Simulation summary

compound & system & theory & remark & lowest eigenvalue of the elastic dipole tensor in charge state +2, with the Fermi level at the VBM (positive for lattice expansion) [eV] & P2 (principal elastic dipole components ordered P1 ≤ P2 ≤ P3, positive = expansive), q = +2, EF = E_VBM [eV] & highest principal component of the elastic dipole tensor, P_max (charge state +2, Fermi level at the valence band maximum, positive for expansion of the host) [eV] \\
\hline
MgO & Ga-B pair (Ga_Mg–B_Mg), in its lowest form at each charge & DD-r2SCAN & not checked against measurements & -0.9 & 0.9 & 7.1 \\